Calculated properties

the gas-phase reaction SeH(vinyl) → SeH2 + C2H2 by PBE0-D3(BJ) → magnitude of the imaginary frequency at the transition state 1811 cm^-1, transition-state C-H bond length (bond being broken) 1.292 Å, transition-state Se-C bond length (bond being broken) 2.794 Å, TS Se-H bond distance (bond being made) 1.891 Å
the gas-phase reaction Pt(MeCp)(CH3)3 → Pt(CH3)2 + cyclo[C(CH3)CHCH(CH3)CHCH] by PBE0-D3(BJ) → absolute value of the TS imaginary frequency 509 cm^-1, shortest Pt-C distance in the transition state (breaking bond) 2.336 Å, longest Pt-C distance in the transition state (breaking bond) 2.436 Å, carbon–carbon distance in the transition state (bond being made) 2.08 Å
gas-phase reaction Y(iBu)3 → YH(iBu)2 + Me2C=CH2 by PBE0-D3(BJ) → magnitude of the imaginary frequency at the transition state 424 cm^-1, transition-state C-H bond length (bond being broken) 1.967 Å, transition-state Y-C bond length (bond being broken) 2.522 Å, TS Y-H bond distance (bond being made) 2.026 Å
the gas-phase reaction W(NtBu)2(OiPr)2 → W(NtBu)2H(OiPr) + Me2CO by PBE0-D3(BJ) → magnitude of the imaginary frequency at the transition state 158 cm^-1, transition-state C-H bond length (bond being broken) 1.949 Å, transition-state W-O bond length (bond being broken) 2.287 Å, TS W-H bond distance (bond being made) 1.773 Å
the gas-phase reaction SiH3(NEt2) + NH3 → SiH2(NH2)(NEt2) + H2 by PBE0-D3(BJ) → magnitude of the imaginary frequency at the transition state 1362 cm^-1, transition-state N-H bond length (bond being broken) 1.220 Å, transition-state Si-H bond length (bond being broken) 1.873 Å, internuclear distance of the partially formed H-H bond in the activated complex 1.122 Å, TS Si-N bond distance (bond being made) 1.880 Å
gas-phase reaction Ti(OEt)4 + NH3 → Ti(NH2)(OEt)3 + EtOH by PBE0-D3(BJ) → magnitude of the imaginary frequency at the transition state 873 cm^-1, transition-state N-H bond length (bond being broken) 1.342 Å, transition-state Ti-O bond length (bond being broken) 2.137 Å, TS O-H bond distance (bond being made) 1.146 Å, TS Ti-N bond distance (bond being made) 2.108 Å
the gas-phase reaction RuCp(allyl)(CO) + NH3 → RuCp(NH2)(CO) + propene by PBE0-D3(BJ) → magnitude of the imaginary frequency at the transition state 1046 cm^-1, transition-state N-H bond length (bond being broken) 1.418 Å, transition-state Ru-C bond length (bond being broken) 3.407 Å, TS C-H bond distance (bond being made) 1.286 Å, TS Ru-N bond distance (bond being made) 2.079 Å
gas-phase reaction AlH2(CH3CH(CH3)O) → AlH3 + CH3C(CH3)O by PBE0-D3(BJ) → absolute value of the TS imaginary frequency 265 cm^-1, breaking C-H bond distance at the TS 2.132 Å, breaking Al-O bond distance at the TS 1.935 Å, Al···H distance in the TS geometry (bond making) 1.648 Å
gas-phase reaction AsMe3 + NH3 → AsMe2(NH2) + CH4 by PBE0-D3(BJ) → magnitude of the imaginary frequency at the transition state 404 cm^-1, transition-state N-H bond length (bond being broken) 1.069 Å, transition-state As-C bond length (bond being broken) 2.547 Å, TS C-H bond distance (bond being made) 1.804 Å, TS As-N bond distance (bond being made) 2.048 Å
gas-phase reaction GeH3I → GeH2 + HI by PBE0-D3(BJ) → magnitude of the imaginary frequency at the transition state 482 cm^-1, transition-state Ge-H bond length (bond being broken) 2.421 Å, transition-state Ge-I bond length (bond being broken) 3.082 Å, TS I-H bond distance (bond being made) 1.636 Å
gas-phase reaction MoBr4 + SiH4 → MoHBr3 + SiH3Br by PBE0-D3(BJ) → magnitude of the imaginary frequency at the transition state 186 cm^-1, transition-state Si-H bond length (bond being broken) 1.718 Å, transition-state Mo-Br bond length (bond being broken) 2.614 Å, TS Mo-H bond distance (bond being made) 1.737 Å, TS Br-Si bond distance (bond being made) 2.634 Å
gas-phase reaction In(NEt2) → InH + EtN=CHMe by PBE0-D3(BJ) → magnitude of the imaginary frequency at the transition state 531 cm^-1, transition-state C-H bond length (bond being broken) 1.854 Å, transition-state In-N bond length (bond being broken) 2.450 Å, TS In-H bond distance (bond being made) 1.949 Å